Relaxed structures from a DFT study of Zn at the coincidence interface of Mo(110) with Si-terminated 3C-SiC(111)

They can include metastable forms and reference structures, such as a clean host or a free molecule. Learned potentials proposed many of the starting structures, and made any amorphous part.

A slab (C40Mo70Si40Zn, net moment 2 μB), relaxed in r2SCAN with the first 32 atoms held:
151
Lattice="-2.7286 7.7175 0 -10.9142 0 0 0 0 34.14" pbc="T T F"
Si -5.492 0.038 13.994
Si -0.035 0.038 13.994
Si -10.912 3.148 14.042
Si -5.455 3.148 14.042
Si -8.202 4.701 14.045
Si -2.745 4.701 14.045
Si -10.917 6.227 13.978
Si -5.46 6.227 13.978
Si -8.182 1.572 14.055
Si -2.725 1.572 14.055
C -7.278 0.025 14.513
C -1.821 0.025 14.513
C -10.006 4.699 14.537
C -4.549 4.699 14.537
C -12.711 6.24 14.628
C -7.254 6.24 14.628
C -7.26 3.145 14.731
C -1.803 3.145 14.731
C -10.028 1.592 14.758
C -4.571 1.592 14.758
Mo -12.339 5.031 16.548
Mo -6.882 5.031 16.548
Mo -11.343 2.441 16.65
Mo -8.581 2.448 16.601
Mo -5.886 2.441 16.65
Mo -3.124 2.448 16.601
Mo -13.046 7.61 16.584
Mo -10.358 7.602 16.65
Mo -7.589 7.61 16.584
Mo -4.901 7.602 16.65
Mo -9.587 5.02 16.657
Mo -4.13 5.02 16.657
Zn -10.059 1.613 4.7
Si -10.94 0.121 6.402
Si -8.323 1.608 6.401
Si -10.955 3.07 6.413
Si -5.508 0.051 6.5
Si -2.774 1.585 6.497
Si -5.525 3.134 6.496
Si -8.224 4.671 6.485
Si -2.78 4.662 6.502
Si -5.495 6.234 6.496
Si -10.97 6.222 6.816
C -10.055 4.673 7.049
C -1.845 0.049 7.083
C -7.332 0.056 7.062
C -4.596 1.593 7.089
C -7.335 3.121 7.083
C -1.86 3.13 7.084
C -4.592 4.679 7.087
C -12.778 6.229 7.06
C -7.316 6.224 7.08
C -10.056 1.598 7.233
Si -7.316 0.056 9.011
Si -1.847 0.055 8.979
Si -10.051 1.595 9.039
Si -4.583 1.594 8.992
Si -7.324 3.132 8.98
Si -1.856 3.126 8.984
Si -10.041 4.668 9.007
Si -4.585 4.676 8.989
Si -12.772 6.227 9.009
Si -7.305 6.222 8.988
C -9.119 0.049 9.629
C -3.663 0.053 9.597
C -6.402 1.593 9.61
C -0.954 1.591 9.639
C -9.124 3.144 9.635
C -3.671 3.137 9.614
C -11.853 4.67 9.602
C -6.396 4.67 9.597
C -9.118 6.221 9.604
C -3.661 6.222 9.601
Si -9.11 0.046 11.509
Si -3.654 0.051 11.492
Si -6.396 1.594 11.513
Si -0.946 1.593 11.521
Si -9.118 3.147 11.527
Si -3.664 3.139 11.515
Si -11.844 4.671 11.502
Si -6.386 4.675 11.494
Si -9.113 6.217 11.506
Si -3.656 6.218 11.504
C -10.914 0.052 12.114
C -5.457 0.053 12.108
C -8.212 1.606 12.144
C -2.761 1.604 12.148
C -10.937 3.123 12.142
C -5.48 3.124 12.135
C -8.182 4.678 12.135
C -2.728 4.674 12.129
C -10.931 6.215 12.086
C -5.476 6.22 12.078
Mo -9.496 1.161 18.832
Mo -6.761 1.179 18.796
Mo -4.041 1.16 18.834
Mo -1.302 1.177 18.792
Mo -10.442 3.725 18.786
Mo -7.707 3.746 18.821
Mo -4.986 3.727 18.782
Mo -2.249 3.746 18.822
Mo -11.346 6.299 18.824
Mo -8.592 6.313 18.837
Mo -5.893 6.299 18.827
Mo -3.131 6.313 18.839
Mo -11.334 2.451 21.037
Mo -8.604 2.451 21.036
Mo -5.872 2.451 21.037
Mo -3.147 2.451 21.014
Mo -12.229 5.016 21.045
Mo -6.782 5.022 21.029
Mo -13.149 7.594 21.026
Mo -7.703 7.601 21.042
Mo -9.512 5.036 21.053
Mo -4.053 5.028 21.052
Mo -10.423 7.585 21.06
Mo -4.968 7.592 21.059
Mo -6.786 1.149 23.275
Mo -9.514 1.166 23.275
Mo -4.065 1.156 23.276
Mo -1.328 1.167 23.25
Mo -7.694 3.736 23.274
Mo -4.963 3.733 23.254
Mo -2.228 3.746 23.274
Mo -10.42 3.752 23.279
Mo -11.332 6.319 23.285
Mo -8.604 6.299 23.287
Mo -5.883 6.312 23.254
Mo -3.139 6.306 23.256
Mo -5.891 2.445 25.494
Mo -11.316 2.457 25.495
Mo -8.603 2.45 25.471
Mo -3.146 2.45 25.511
Mo -12.246 5.035 25.541
Mo -9.523 5.028 25.524
Mo -6.797 5.029 25.504
Mo -4.064 5.027 25.478
Mo -13.139 7.59 25.504
Mo -10.412 7.591 25.523
Mo -7.691 7.584 25.54
Mo -4.957 7.591 25.479
Mo -1.293 1.12 27.631
Mo -9.602 1.226 27.612
Mo -4.001 1.185 27.568
Mo -6.817 1.296 27.57
Mo -10.391 3.603 27.569
Mo -7.605 3.672 27.612
Mo -2.293 3.717 27.569
Mo -5.002 3.778 27.629
Mo -5.765 6.288 27.633
Mo -3.258 6.33 27.633

A slab (C40Mo70Si40Zn, net moment 2 μB), relaxed in r2SCAN with the first 32 atoms held:
151
Lattice="-2.7286 7.7175 0 -10.9142 0 0 0 0 34.14" pbc="T T F"
Si -5.492 0.038 13.994
Si -0.035 0.038 13.994
Si -10.912 3.148 14.042
Si -5.455 3.148 14.042
Si -8.202 4.701 14.045
Si -2.745 4.701 14.045
Si -10.917 6.227 13.978
Si -5.46 6.227 13.978
Si -8.182 1.572 14.055
Si -2.725 1.572 14.055
C -7.278 0.025 14.513
C -1.821 0.025 14.513
C -10.006 4.699 14.537
C -4.549 4.699 14.537
C -12.711 6.24 14.628
C -7.254 6.24 14.628
C -7.26 3.145 14.731
C -1.803 3.145 14.731
C -10.028 1.592 14.758
C -4.571 1.592 14.758
Mo -12.339 5.031 16.548
Mo -6.882 5.031 16.548
Mo -11.343 2.441 16.65
Mo -8.581 2.448 16.601
Mo -5.886 2.441 16.65
Mo -3.124 2.448 16.601
Mo -13.046 7.61 16.584
Mo -10.358 7.602 16.65
Mo -7.589 7.61 16.584
Mo -4.901 7.602 16.65
Mo -9.587 5.02 16.657
Mo -4.13 5.02 16.657
Zn -3.76 0.035 4.645
Si -5.487 0.042 6.402
Si -2.815 1.55 6.383
Si -5.534 6.26 6.384
Si -0.104 0.068 6.509
Si -8.239 1.582 6.497
Si -10.954 3.139 6.489
Si -5.506 3.093 6.515
Si -8.212 4.701 6.519
Si -10.949 6.225 6.488
Si -2.79 4.672 6.818
C -1.871 3.127 7.042
C -4.595 4.682 7.036
C -7.315 0.043 7.075
C -1.872 0.05 7.138
C -10.055 1.592 7.092
C -4.597 1.586 7.141
C -7.322 3.128 7.089
C -10.043 4.68 7.089
C -12.784 6.225 7.061
C -7.315 6.222 7.14
Si -7.298 0.045 8.978
Si -1.866 0.048 8.994
Si -10.045 1.597 8.994
Si -4.589 1.585 8.998
Si -7.314 3.127 8.994
Si -1.865 3.122 9.005
Si -10.034 4.682 8.994
Si -4.591 4.681 9.005
Si -12.767 6.227 9.019
Si -7.307 6.227 8.994
C -9.119 0.055 9.594
C -3.665 0.053 9.621
C -6.404 1.587 9.622
C -0.943 1.591 9.617
C -9.127 3.137 9.615
C -3.673 3.138 9.621
C -11.853 4.669 9.599
C -6.393 4.668 9.604
C -9.119 6.219 9.614
C -3.662 6.222 9.616
Si -9.111 0.05 11.495
Si -3.655 0.049 11.5
Si -6.396 1.59 11.514
Si -0.939 1.596 11.516
Si -9.12 3.14 11.517
Si -3.664 3.139 11.522
Si -11.843 4.674 11.502
Si -6.383 4.672 11.5
Si -9.116 6.218 11.505
Si -3.659 6.216 11.511
C -10.914 0.054 12.108
C -5.458 0.051 12.114
C -8.215 1.604 12.142
C -2.755 1.605 12.145
C -10.936 3.124 12.138
C -5.48 3.121 12.14
C -8.184 4.674 12.128
C -2.727 4.674 12.133
C -10.935 6.219 12.081
C -5.477 6.217 12.084
Mo -9.498 1.159 18.833
Mo -6.763 1.177 18.796
Mo -4.043 1.158 18.834
Mo -1.304 1.175 18.792
Mo -10.444 3.723 18.786
Mo -7.709 3.744 18.821
Mo -4.988 3.725 18.782
Mo -2.251 3.744 18.822
Mo -11.348 6.298 18.824
Mo -8.594 6.311 18.837
Mo -5.895 6.298 18.827
Mo -3.133 6.311 18.839
Mo -11.337 2.449 21.038
Mo -8.608 2.448 21.036
Mo -5.876 2.448 21.038
Mo -3.151 2.448 21.014
Mo -12.233 5.013 21.046
Mo -6.786 5.02 21.03
Mo -13.153 7.591 21.026
Mo -7.706 7.598 21.042
Mo -9.516 5.033 21.053
Mo -4.057 5.026 21.051
Mo -10.427 7.583 21.06
Mo -4.971 7.59 21.059
Mo -6.79 1.146 23.275
Mo -9.519 1.162 23.275
Mo -4.069 1.152 23.276
Mo -1.332 1.164 23.25
Mo -10.424 3.748 23.279
Mo -7.698 3.733 23.274
Mo -4.968 3.73 23.255
Mo -2.233 3.743 23.274
Mo -11.336 6.316 23.285
Mo -8.608 6.296 23.288
Mo -5.887 6.309 23.254
Mo -3.143 6.303 23.256
Mo -8.608 2.446 25.471
Mo -5.897 2.441 25.495
Mo -3.151 2.446 25.511
Mo -11.321 2.453 25.495
Mo -12.251 5.03 25.541
Mo -9.529 5.024 25.523
Mo -6.802 5.025 25.505
Mo -4.069 5.023 25.479
Mo -13.144 7.586 25.504
Mo -10.418 7.586 25.524
Mo -7.696 7.579 25.54
Mo -4.962 7.587 25.48
Mo -1.299 1.116 27.631
Mo -9.607 1.222 27.612
Mo -4.006 1.18 27.568
Mo -6.823 1.292 27.571
Mo -10.399 3.599 27.568
Mo -7.61 3.668 27.612
Mo -2.298 3.712 27.569
Mo -5.007 3.774 27.63
Mo -5.77 6.284 27.633
Mo -3.263 6.327 27.634

A slab (C40Mo69Si40Zn, net moment 2 μB), relaxed in r2SCAN with the first 32 atoms held:
150
Lattice="-2.7286 7.7175 0 -10.9142 0 0 0 0 34.14" pbc="T T F"
Si -5.492 0.038 13.994
Si -0.035 0.038 13.994
Si -10.912 3.148 14.042
Si -5.455 3.148 14.042
Si -8.202 4.701 14.045
Si -2.745 4.701 14.045
Si -10.917 6.227 13.978
Si -5.46 6.227 13.978
Si -8.182 1.572 14.055
Si -2.725 1.572 14.055
C -7.278 0.025 14.513
C -1.821 0.025 14.513
C -10.006 4.699 14.537
C -4.549 4.699 14.537
C -12.711 6.24 14.628
C -7.254 6.24 14.628
C -7.26 3.145 14.731
C -1.803 3.145 14.731
C -10.028 1.592 14.758
C -4.571 1.592 14.758
Mo -12.339 5.031 16.548
Mo -6.882 5.031 16.548
Mo -11.343 2.441 16.65
Mo -8.581 2.448 16.601
Mo -5.886 2.441 16.65
Mo -3.124 2.448 16.601
Mo -13.046 7.61 16.584
Mo -10.358 7.602 16.65
Mo -7.589 7.61 16.584
Mo -4.901 7.602 16.65
Mo -9.587 5.02 16.657
Mo -4.13 5.02 16.657
Si -5.511 0.048 6.502
Si -0.054 0.048 6.502
Si -8.242 1.587 6.505
Si -2.785 1.587 6.505
Si -10.97 3.136 6.501
Si -5.513 3.136 6.501
Si -8.239 4.677 6.5
Si -2.782 4.677 6.5
Si -10.967 6.224 6.502
Si -5.509 6.224 6.502
C -7.318 0.047 7.099
C -1.861 0.047 7.099
C -10.051 1.593 7.099
C -4.594 1.593 7.099
C -7.324 3.131 7.096
C -1.867 3.131 7.096
C -10.049 4.68 7.095
C -4.592 4.68 7.095
C -12.776 6.221 7.094
C -7.319 6.221 7.094
Si -7.311 0.047 8.999
Si -1.854 0.047 8.998
Si -10.044 1.594 9.001
Si -4.587 1.594 9.001
Si -7.317 3.132 8.998
Si -1.86 3.132 8.998
Si -10.041 4.679 8.997
Si -4.584 4.679 8.997
Si -12.766 6.221 8.996
Si -7.309 6.221 8.996
C -9.122 0.053 9.605
C -3.665 0.053 9.605
C -6.401 1.59 9.62
C -0.944 1.59 9.62
C -9.128 3.137 9.62
C -3.671 3.137 9.62
C -11.853 4.671 9.606
C -6.395 4.671 9.606
C -9.118 6.221 9.612
C -3.66 6.221 9.612
Si -9.112 0.05 11.498
Si -3.655 0.05 11.498
Si -6.395 1.593 11.516
Si -0.938 1.593 11.516
Si -9.121 3.14 11.52
Si -3.664 3.14 11.52
Si -11.844 4.674 11.501
Si -6.387 4.675 11.5
Si -9.115 6.217 11.507
Si -3.658 6.217 11.507
C -10.914 0.052 12.111
C -5.456 0.052 12.111
C -8.213 1.604 12.144
C -2.756 1.604 12.143
C -10.937 3.124 12.139
C -5.48 3.124 12.139
C -8.185 4.675 12.132
C -2.728 4.674 12.132
C -10.934 6.219 12.082
C -5.477 6.219 12.082
Mo -9.497 1.163 18.837
Mo -6.761 1.18 18.797
Mo -4.042 1.161 18.835
Mo -1.302 1.181 18.792
Mo -10.44 3.728 18.784
Mo -7.706 3.747 18.819
Mo -4.987 3.73 18.784
Mo -2.25 3.747 18.821
Mo -11.348 6.299 18.825
Mo -8.592 6.315 18.834
Mo -5.892 6.301 18.829
Mo -3.133 6.317 18.836
Mo -11.339 2.457 21.042
Mo -8.605 2.453 21.032
Mo -5.875 2.455 21.038
Mo -3.147 2.453 21.021
Mo -12.228 5.025 21.037
Mo -9.513 5.036 21.048
Mo -6.787 5.029 21.031
Mo -13.151 7.597 21.026
Mo -7.702 7.607 21.049
Mo -4.048 5.027 21.055
Mo -10.418 7.589 21.061
Mo -4.967 7.594 21.059
Mo -1.327 1.166 23.249
Mo -4.967 3.741 23.246
Mo -9.513 1.169 23.267
Mo -6.792 1.16 23.275
Mo -4.068 1.156 23.271
Mo -7.69 3.742 23.281
Mo -2.229 3.745 23.284
Mo -10.419 3.756 23.274
Mo -11.331 6.32 23.284
Mo -8.604 6.308 23.29
Mo -5.875 6.316 23.253
Mo -3.146 6.312 23.265
Mo -5.858 2.433 25.51
Mo -11.313 2.456 25.488
Mo -8.609 2.464 25.471
Mo -3.131 2.488 25.464
Mo -12.234 5.038 25.539
Mo -9.533 5.037 25.528
Mo -6.795 5.03 25.496
Mo -4.064 5.036 25.469
Mo -13.132 7.594 25.498
Mo -10.417 7.601 25.529
Mo -7.707 7.564 25.483
Mo -4.992 7.615 25.509
Mo -1.254 1.111 27.618
Mo -9.592 1.252 27.607
Mo -6.831 1.332 27.563
Mo -10.4 3.607 27.576
Mo -7.633 3.676 27.589
Mo -2.338 3.667 27.556
Mo -4.998 3.802 27.627
Mo -3.257 6.333 27.641
Zn -4.017 1.181 27.697
Mo -5.678 6.251 27.657

A slab (C40Mo69Si40Zn, net moment 2 μB), relaxed in r2SCAN with the first 32 atoms held:
150
Lattice="-2.7286 7.7175 0 -10.9142 0 0 0 0 34.14" pbc="T T F"
Si -5.492 0.038 13.994
Si -0.035 0.038 13.994
Si -10.912 3.148 14.042
Si -5.455 3.148 14.042
Si -8.202 4.701 14.045
Si -2.745 4.701 14.045
Si -10.917 6.227 13.978
Si -5.46 6.227 13.978
Si -8.182 1.572 14.055
Si -2.725 1.572 14.055
C -7.278 0.025 14.513
C -1.821 0.025 14.513
C -10.006 4.699 14.537
C -4.549 4.699 14.537
C -12.711 6.24 14.628
C -7.254 6.24 14.628
C -7.26 3.145 14.731
C -1.803 3.145 14.731
C -10.028 1.592 14.758
C -4.571 1.592 14.758
Mo -12.339 5.031 16.548
Mo -6.882 5.031 16.548
Mo -11.343 2.441 16.65
Mo -8.581 2.448 16.601
Mo -5.886 2.441 16.65
Mo -3.124 2.448 16.601
Mo -13.046 7.61 16.584
Mo -10.358 7.602 16.65
Mo -7.589 7.61 16.584
Mo -4.901 7.602 16.65
Mo -9.587 5.02 16.657
Mo -4.13 5.02 16.657
Si -5.511 0.048 6.502
Si -0.054 0.048 6.502
Si -8.242 1.587 6.505
Si -2.785 1.587 6.505
Si -10.969 3.136 6.501
Si -5.512 3.136 6.501
Si -8.239 4.677 6.5
Si -2.781 4.677 6.5
Si -10.966 6.224 6.502
Si -5.509 6.224 6.502
C -7.318 0.047 7.099
C -1.861 0.047 7.099
C -10.051 1.594 7.099
C -4.594 1.594 7.099
C -7.324 3.131 7.096
C -1.867 3.131 7.096
C -10.049 4.68 7.095
C -4.592 4.68 7.095
C -12.776 6.221 7.094
C -7.318 6.221 7.094
Si -7.311 0.047 8.998
Si -1.854 0.047 8.998
Si -10.044 1.594 9.001
Si -4.587 1.594 9.001
Si -7.317 3.132 8.998
Si -1.86 3.132 8.998
Si -10.041 4.679 8.997
Si -4.584 4.679 8.997
Si -12.766 6.221 8.996
Si -7.309 6.221 8.996
C -9.122 0.054 9.605
C -3.665 0.054 9.605
C -6.401 1.59 9.619
C -0.944 1.59 9.619
C -9.128 3.137 9.62
C -3.671 3.137 9.62
C -11.852 4.671 9.606
C -6.395 4.671 9.606
C -9.117 6.221 9.611
C -3.66 6.221 9.611
Si -3.655 0.05 11.498
Si -9.112 0.05 11.498
Si -6.394 1.593 11.516
Si -0.937 1.593 11.516
Si -9.121 3.14 11.52
Si -3.664 3.14 11.52
Si -11.844 4.675 11.501
Si -6.387 4.675 11.5
Si -9.115 6.217 11.507
Si -3.658 6.217 11.507
C -10.913 0.052 12.111
C -5.456 0.052 12.111
C -8.213 1.605 12.144
C -2.756 1.604 12.143
C -10.937 3.124 12.139
C -5.48 3.124 12.139
C -8.185 4.675 12.132
C -2.728 4.674 12.132
C -10.934 6.219 12.082
C -5.477 6.219 12.082
Mo -9.495 1.162 18.829
Mo -6.76 1.178 18.797
Mo -4.043 1.162 18.836
Mo -1.301 1.178 18.792
Mo -10.442 3.729 18.784
Mo -7.703 3.746 18.824
Mo -4.984 3.731 18.78
Mo -2.248 3.744 18.819
Mo -11.343 6.3 18.824
Mo -8.59 6.313 18.836
Mo -5.892 6.299 18.825
Mo -3.128 6.315 18.838
Mo -5.874 2.447 21.041
Mo -11.327 2.451 21.043
Mo -8.607 2.456 21.028
Mo -3.149 2.452 21.013
Mo -12.228 5.015 21.04
Mo -6.788 5.027 21.045
Mo -4.054 5.025 21.049
Mo -13.15 7.594 21.023
Mo -7.696 7.597 21.042
Mo -9.509 5.037 21.056
Mo -10.421 7.586 21.055
Mo -4.966 7.591 21.055
Mo -6.774 1.17 23.241
Mo -1.334 1.171 23.241
Mo -3.138 6.313 23.25
Mo -9.488 1.159 23.284
Mo -4.055 1.16 23.275
Mo -7.681 3.743 23.264
Mo -4.952 3.745 23.254
Mo -10.409 3.752 23.281
Mo -2.221 3.751 23.274
Mo -11.33 6.316 23.265
Mo -8.617 6.325 23.322
Mo -5.875 6.315 23.254
Mo -11.322 2.449 25.482
Mo -8.583 2.437 25.453
Mo -5.893 2.429 25.477
Mo -3.126 2.467 25.509
Mo -9.486 4.946 25.521
Mo -6.778 5.031 25.52
Mo -4.06 5.023 25.472
Mo -12.211 5.056 25.538
Mo -13.17 7.599 25.465
Mo -7.671 7.596 25.547
Mo -4.956 7.594 25.477
Zn -10.436 7.491 25.572
Mo -9.526 1.21 27.529
Mo -1.3 1.125 27.619
Mo -3.971 1.21 27.578
Mo -6.741 1.361 27.585
Mo -10.365 3.568 27.555
Mo -2.262 3.726 27.563
Mo -4.982 3.783 27.644
Mo -5.756 6.286 27.636
Mo -3.246 6.328 27.604
Mo -7.533 3.661 27.659

A slab (C40Mo69Si40Zn, net moment 2 μB), relaxed in r2SCAN with the first 32 atoms held:
150
Lattice="-2.7286 7.7175 0 -10.9142 0 0 0 0 34.14" pbc="T T F"
Si -5.492 0.038 13.994
Si -0.035 0.038 13.994
Si -10.912 3.148 14.042
Si -5.455 3.148 14.042
Si -8.202 4.701 14.045
Si -2.745 4.701 14.045
Si -10.917 6.227 13.978
Si -5.46 6.227 13.978
Si -8.182 1.572 14.055
Si -2.725 1.572 14.055
C -7.278 0.025 14.513
C -1.821 0.025 14.513
C -10.006 4.699 14.537
C -4.549 4.699 14.537
C -12.711 6.24 14.628
C -7.254 6.24 14.628
C -7.26 3.145 14.731
C -1.803 3.145 14.731
C -10.028 1.592 14.758
C -4.571 1.592 14.758
Mo -12.339 5.031 16.548
Mo -6.882 5.031 16.548
Mo -11.343 2.441 16.65
Mo -8.581 2.448 16.601
Mo -5.886 2.441 16.65
Mo -3.124 2.448 16.601
Mo -13.046 7.61 16.584
Mo -10.358 7.602 16.65
Mo -7.589 7.61 16.584
Mo -4.901 7.602 16.65
Mo -9.587 5.02 16.657
Mo -4.13 5.02 16.657
Si -5.511 0.048 6.502
Si -0.054 0.048 6.502
Si -8.242 1.587 6.505
Si -2.785 1.587 6.505
Si -10.97 3.136 6.501
Si -5.512 3.136 6.501
Si -8.239 4.677 6.5
Si -2.782 4.677 6.5
Si -10.967 6.224 6.502
Si -5.509 6.224 6.502
C -7.318 0.047 7.098
C -1.861 0.047 7.098
C -10.051 1.594 7.099
C -4.594 1.594 7.099
C -7.324 3.131 7.096
C -1.867 3.131 7.096
C -10.049 4.68 7.095
C -4.592 4.68 7.095
C -12.776 6.221 7.094
C -7.319 6.221 7.094
Si -7.311 0.047 8.998
Si -1.854 0.047 8.998
Si -10.044 1.594 9.001
Si -4.587 1.594 9.001
Si -7.317 3.132 8.998
Si -1.86 3.132 8.998
Si -10.041 4.679 8.997
Si -4.584 4.679 8.997
Si -12.766 6.221 8.996
Si -7.309 6.221 8.996
C -9.122 0.054 9.605
C -3.665 0.054 9.605
C -6.401 1.59 9.619
C -0.944 1.59 9.619
C -9.128 3.137 9.62
C -3.671 3.137 9.62
C -11.853 4.671 9.606
C -6.395 4.671 9.606
C -9.118 6.221 9.611
C -3.66 6.221 9.612
Si -3.655 0.05 11.498
Si -9.112 0.05 11.498
Si -6.395 1.593 11.516
Si -0.938 1.593 11.516
Si -9.121 3.14 11.52
Si -3.664 3.14 11.52
Si -11.844 4.674 11.501
Si -6.387 4.675 11.5
Si -9.115 6.217 11.507
Si -3.658 6.217 11.507
C -10.914 0.053 12.111
C -5.456 0.053 12.111
C -8.213 1.604 12.144
C -2.756 1.604 12.143
C -10.937 3.124 12.139
C -5.48 3.124 12.139
C -8.185 4.675 12.132
C -2.728 4.674 12.132
C -10.934 6.219 12.082
C -5.477 6.219 12.082
Mo -9.499 1.158 18.834
Mo -6.763 1.176 18.794
Mo -4.043 1.159 18.835
Mo -1.304 1.175 18.795
Mo -10.441 3.721 18.785
Mo -7.707 3.745 18.823
Mo -4.989 3.723 18.781
Mo -2.249 3.743 18.821
Mo -11.35 6.295 18.82
Mo -8.593 6.31 18.84
Mo -5.896 6.299 18.823
Mo -3.135 6.308 18.839
Mo -11.339 2.447 21.037
Mo -8.605 2.446 21.035
Mo -3.153 2.45 21.02
Mo -5.874 2.45 21.046
Mo -12.233 5.01 21.042
Mo -6.779 5.014 21.033
Mo -4.052 5.034 21.043
Mo -13.146 7.595 21.03
Mo -7.705 7.598 21.039
Mo -9.518 5.031 21.054
Mo -10.423 7.586 21.065
Mo -4.97 7.588 21.059
Mo -1.328 1.164 23.249
Mo -6.797 1.136 23.274
Mo -4.067 1.147 23.277
Mo -9.526 1.162 23.269
Mo -10.419 3.739 23.285
Mo -7.701 3.732 23.269
Mo -4.97 3.726 23.266
Mo -2.233 3.743 23.271
Mo -11.342 6.318 23.283
Mo -8.597 6.299 23.273
Mo -5.89 6.313 23.26
Mo -3.142 6.296 23.261
Mo -5.871 2.486 25.448
Mo -8.564 2.436 25.512
Mo -3.131 2.433 25.519
Mo -11.33 2.459 25.491
Mo -12.262 5.028 25.548
Mo -9.53 5.021 25.498
Mo -6.825 5.05 25.501
Mo -4.067 5.027 25.485
Mo -13.14 7.597 25.519
Mo -10.429 7.551 25.466
Mo -4.958 7.579 25.48
Mo -7.739 7.617 25.571
Mo -7.695 3.829 27.533
Mo -1.305 1.133 27.647
Mo -3.938 1.154 27.566
Mo -9.618 1.254 27.595
Zn -6.766 1.258 27.623
Mo -10.402 3.609 27.564
Mo -5.051 3.713 27.587
Mo -2.287 3.702 27.576
Mo -5.765 6.269 27.634
Mo -3.266 6.308 27.627

A slab (C40Mo69Si40Zn, net moment 2 μB), relaxed in r2SCAN with the first 32 atoms held:
150
Lattice="-2.7286 7.7175 0 -10.9142 0 0 0 0 34.14" pbc="T T F"
Si -5.492 0.038 13.994
Si -0.035 0.038 13.994
Si -10.912 3.148 14.042
Si -5.455 3.148 14.042
Si -8.202 4.701 14.045
Si -2.745 4.701 14.045
Si -10.917 6.227 13.978
Si -5.46 6.227 13.978
Si -8.182 1.572 14.055
Si -2.725 1.572 14.055
C -7.278 0.025 14.513
C -1.821 0.025 14.513
C -10.006 4.699 14.537
C -4.549 4.699 14.537
C -12.711 6.24 14.628
C -7.254 6.24 14.628
C -7.26 3.145 14.731
C -1.803 3.145 14.731
C -10.028 1.592 14.758
C -4.571 1.592 14.758
Mo -12.339 5.031 16.548
Mo -6.882 5.031 16.548
Mo -11.343 2.441 16.65
Mo -8.581 2.448 16.601
Mo -5.886 2.441 16.65
Mo -3.124 2.448 16.601
Mo -13.046 7.61 16.584
Mo -10.358 7.602 16.65
Mo -7.589 7.61 16.584
Mo -4.901 7.602 16.65
Mo -9.587 5.02 16.657
Mo -4.13 5.02 16.657
Si -5.511 0.048 6.502
Si -0.054 0.048 6.502
Si -8.242 1.587 6.505
Si -2.785 1.587 6.505
Si -10.969 3.136 6.501
Si -5.512 3.136 6.501
Si -8.239 4.677 6.5
Si -2.781 4.677 6.5
Si -10.966 6.224 6.502
Si -5.509 6.224 6.502
C -7.318 0.047 7.099
C -1.861 0.047 7.099
C -10.051 1.593 7.099
C -4.594 1.593 7.099
C -7.324 3.131 7.096
C -1.867 3.131 7.096
C -10.049 4.68 7.095
C -4.592 4.68 7.095
C -12.776 6.221 7.095
C -7.318 6.221 7.094
Si -7.311 0.047 8.999
Si -1.854 0.047 8.999
Si -10.044 1.594 9.001
Si -4.587 1.594 9.001
Si -7.317 3.132 8.998
Si -1.86 3.132 8.998
Si -10.041 4.679 8.997
Si -4.584 4.679 8.997
Si -12.766 6.221 8.996
Si -7.309 6.221 8.996
C -9.122 0.053 9.606
C -3.665 0.053 9.605
C -6.401 1.59 9.62
C -0.944 1.59 9.62
C -9.128 3.137 9.62
C -3.671 3.137 9.62
C -11.852 4.671 9.606
C -6.395 4.671 9.606
C -9.117 6.221 9.612
C -3.66 6.221 9.612
Si -9.112 0.05 11.498
Si -3.655 0.05 11.498
Si -6.395 1.593 11.516
Si -0.937 1.593 11.516
Si -9.121 3.14 11.52
Si -3.664 3.14 11.52
Si -11.844 4.674 11.501
Si -6.387 4.674 11.5
Si -9.115 6.217 11.507
Si -3.658 6.217 11.507
C -10.913 0.052 12.111
C -5.456 0.052 12.111
C -8.213 1.604 12.144
C -2.756 1.604 12.144
C -10.937 3.124 12.139
C -5.48 3.124 12.139
C -8.185 4.674 12.132
C -2.728 4.674 12.132
C -10.934 6.219 12.082
C -5.477 6.219 12.082
Mo -9.494 1.159 18.832
Mo -6.76 1.178 18.791
Mo -4.04 1.16 18.837
Mo -1.302 1.176 18.791
Mo -10.443 3.725 18.787
Mo -7.708 3.744 18.819
Mo -4.987 3.726 18.785
Mo -2.25 3.747 18.821
Mo -11.346 6.3 18.826
Mo -8.591 6.312 18.838
Mo -5.892 6.298 18.828
Mo -3.132 6.313 18.84
Mo -8.602 2.447 21.03
Mo -3.141 2.448 21.016
Mo -11.332 2.452 21.031
Mo -5.874 2.453 21.039
Mo -12.23 5.014 21.046
Mo -6.783 5.024 21.034
Mo -13.154 7.594 21.029
Mo -7.703 7.602 21.042
Mo -9.51 5.035 21.053
Mo -4.054 5.027 21.05
Mo -10.423 7.584 21.057
Mo -4.966 7.591 21.066
Mo -4.962 3.732 23.243
Mo -6.786 1.147 23.287
Mo -9.515 1.164 23.275
Mo -4.069 1.156 23.273
Mo -1.327 1.161 23.256
Mo -10.421 3.743 23.274
Mo -7.695 3.733 23.274
Mo -2.232 3.744 23.274
Mo -11.33 6.322 23.276
Mo -8.605 6.304 23.284
Mo -5.884 6.307 23.251
Mo -3.134 6.307 23.262
Mo -11.318 2.443 25.491
Mo -8.607 2.449 25.487
Mo -5.887 2.446 25.491
Mo -3.158 2.46 25.505
Mo -12.221 5.037 25.528
Mo -9.533 5.031 25.51
Mo -6.809 5.016 25.472
Mo -4.081 5.055 25.507
Mo -13.121 7.576 25.521
Mo -10.402 7.599 25.527
Mo -4.963 7.605 25.469
Mo -7.668 7.571 25.563
Mo -1.37 1.083 27.599
Mo -9.601 1.234 27.599
Mo -6.8 1.323 27.565
Mo -4.039 1.287 27.58
Mo -10.417 3.6 27.562
Mo -7.579 3.731 27.577
Mo -2.243 3.738 27.569
Mo -4.941 3.783 27.595
Mo -3.136 6.23 27.572
Zn -5.905 6.346 27.705
